Computed values

Experimentally, SrAg2SiS4 (tetragonal, I-42m) has a density of 4.379 g/cm³ (X-ray density). r2SCAN+rVV10 predicts that SrAg2SiS4 (space group I222) has a ρ of 4.43 g/cc, an energy relative to the most stable decomposition products of -14 meV per atom and a cohesive energy of the solid of 4.20 eV per atom. BEEF-vdW, on RPBE's structures gives a (0001)-oriented surface of Nb4Cu3 (space group P6/mmm) an adsorption energy ΔE_ads of OH calculated with the BEEF-vdW functional of -1.85 eV, a Cl adsorption energy (BEEF-vdW) of -2.58 eV and a chlorine adsorption energy minus OH adsorption energy calculated with the BEEF-vdW functional of -0.72 eV. DFT (r2SCAN) gives a (100)-oriented surface of ThHf2N4 (space group Pnma) an E_surf of 1.65 J/m^2. r2SCAN+rVV10 predicts that ZrSn2S4 (space group Pbam) has a computed smallest direct gap of 0.70 eV.